trigonal Y3Te2Se in #164 by AM05 → E_f -1.49 eV atom⁻¹